Simulation summary

We ran HSE06 on the rhombohedral Ag3VSe3S(0001) surface in R3m, no. 160 (3 Ag termination above S, from the bulk band edges) and found that its electron affinity is 4.98 eV.
When the orthorhombic Rb2Pd3Se4(001) surface in Fddd, no. 70 (Rb termination above 2 Se, from the bulk band edges) is calculated with r²SCAN+rVV10, the electron affinity is 2.71 eV.
We ran HSE06 on the hexagonal BaSrAs2(10-10) surface in P-62m, no. 189 (Ba termination above 2 As, from the bulk band edges) and found that its electron affinity is 2.23 eV.
We ran r2SCAN on the (110) surface of Ag3Rh(PO4)2 in C2/m (ending in AgO (out of AgPO) over P (out of AgPO) and 2 O, from the bulk band edges) and found that its electron affinity is 4.38 eV.
We ran r²SCAN+rVV10 on the (100) surface of HgZnTe2 in P-4m2 (ending in ZnTe over HgTe, from the bulk band edges) and found that its electron affinity is 4.56 eV.
We ran r2SCAN on the monoclinic La11Y5O24(110) surface in C2, no. 5 (LaO2 termination above Y2O2, LaO2 and LaO3, from the bulk band edges) and found that its electron affinity is 1.28 eV.
When a (10-11) slab of hexagonal beryllium oxide (BeO) in P63/m, no. 176 (BeO termination above BeO and BeO, from the bulk band edges) is calculated with r2SCAN, the electron affinity is 0.61 eV. In experiments on BeO (P63mc), the electron affinity is 1.5 eV.
We ran HSE06 on the (110) surface of Sr2GaTaO6 in I4/m (ending in O over GaTaO2, from the bulk band edges) and found that its electron affinity is 1.48 eV.
When the (101) surface of BeSnSb2 in I-42d (ending in Sb over Be, from the bulk band edges) is calculated with r²SCAN+rVV10, the electron affinity is 4.57 eV.
When the monoclinic NH4Ga(NH3)F4(110) surface in C2/m, no. 12 (H termination above H and NH2, from the bulk band edges) is calculated with r²SCAN+rVV10, the electron affinity is 1.24 eV.
When the (101) surface of Cu2MgSnTe4 in I-42m (ending in half a plane of Mg over Te, from the bulk band edges) is calculated with r²SCAN+rVV10, the electron affinity is 4.82 eV.
We ran r2SCAN on the orthorhombic Mg3Sn2O7(110) surface in Cmc21, no. 36 (O termination above Mg and O, from the bulk band edges) and found that its electron affinity is 3.85 eV.
When the tetragonal Cu2MgSiSe4(105) surface in I-42m, no. 121 (Cu termination above Se and Mg, from the bulk band edges) is calculated with HSE06, the electron affinity is 3.65 eV.
When the (001) surface of IrF4 in Fdd2 (ending in IrF2 over 2 F, from the bulk band edges) is calculated with r2SCAN, the electron affinity is 6.50 eV.
We ran HSE06 on a (100) slab of tetragonal PZT 75/25 (Pb4Zr3TiO12) in I4mm, no. 107 (Pb4O4 termination above Zr3TiO8, from the bulk band edges) and found that its electron affinity is 2.36 eV.
When the monoclinic Cu3Sn(PO4)4(100) surface in Pm, no. 6 (3 O termination above Cu, from the bulk band edges) is calculated with HSE06, the electron affinity is 7.37 eV.